Simulation summary

r2SCAN+rVV10 gives Tb7FeI12 (space group R-3) a heat of formation of -1.4 eV atom⁻¹.
r2SCAN gives Bi7 O12 Sb1 (space group Pm, #6) a heat of formation of -1.3 eV atom⁻¹.
r2SCAN predicts that Nb1 O4 Sb1 (space group C2/c, #15) has a heat of formation of -2.2 eV atom⁻¹.
r2SCAN+rVV10 predicts that Cu1 Ge6 Te7 (space group R$\bar{3}$, #148) has a heat of formation of 0.0 eV atom⁻¹.
r2SCAN gives B1 Pd8 (space group Fm$\bar{3}$m, #225) a heat of formation of -0.1 eV atom⁻¹.
HSE06 gives zinc metasilicate (space group Cmme, #67) a heat of formation of -2.4 eV atom⁻¹. When ZnSiO3 (phase not stated) is measured, the formation enthalpy is -294.6 kcal/mol (298 K).
r2SCAN predicts that B4 H1 Si1 W4 (space group Imm2, #44) has a heat of formation of -0.1 eV atom⁻¹.
r2SCAN predicts that Al1 Ir1 Zr1 (space group Pnma, #62) has a heat of formation of -1.0 eV atom⁻¹.
r2SCAN+rVV10 predicts that Al5 Ga2 Te10 (space group R3, #146) has a heat of formation of -0.5 eV atom⁻¹.
r2SCAN predicts that Be1 Mg1 Se2 (space group Pna2$_{1}$, #33) has a heat of formation of -1.2 eV atom⁻¹.
r2SCAN gives L12 trinickel aluminide a heat of formation of -0.4 eV atom⁻¹. Experiment gives it a formation enthalpy of -36.6 kcal/mol (L1_2).
optB86b-vdW predicts that rhombohedral bismuth(III) telluride (space group R$\bar{3}$m, #166) has a heat of formation of -0.2 eV atom⁻¹. In the lab, it shows a formation enthalpy of -77.4 kJ/mol (298 K).
r2SCAN+rVV10 predicts that chalcopyrite copper gallium ditelluride (space group I$\bar{4}$2d, #122) has a heat of formation of -0.3 eV atom⁻¹. When it is measured, the formation enthalpy is -168.2 kJ/mol.
r2SCAN predicts that Mg11 Sc4 Si1 (space group P$\bar{6}$m2, #187) has a heat of formation of 0.0 eV atom⁻¹.
r2SCAN predicts that Y4ThN5 (space group I4/m) has a heat of formation of -1.9 eV atom⁻¹.
PBEsol gives Ba3 Ge4 (space group P4$_{2}$/mnm, #136) a heat of formation of -0.6 eV atom⁻¹.
r2SCAN gives Ge1 S2 Sc3 (space group P6$_{3}$22, #182) a heat of formation of -1.7 eV atom⁻¹.
r2SCAN predicts that KC8 (space group Fddd) has a heat of formation of -0.1 eV atom⁻¹. Experimentally, it has a formation enthalpy of -32.5 kJ/mol (from graphite and excess metal).
r2SCAN gives B2 Pd3 (space group R$\bar{3}$c, #167) a heat of formation of -0.1 eV atom⁻¹.
r2SCAN+rVV10 predicts that Pr3 Rh1 Te4 (space group Cc, #9) has a heat of formation of -1.6 eV atom⁻¹.
r2SCAN+rVV10 predicts that Al3 C3 La1 (space group P6$_{3}$/mmc, #194) has a heat of formation of -0.3 eV atom⁻¹.
r2SCAN gives B2 RhBe a heat of formation of -0.6 eV atom⁻¹.
r2SCAN predicts that Zr3Bi2N2 (space group R-3m) has a heat of formation of -1.2 eV atom⁻¹.
HSE06+D3 predicts that Cd2 S4 Sn1 (space group I$\bar{4}$2m, #121) has a heat of formation of -0.6 eV atom⁻¹.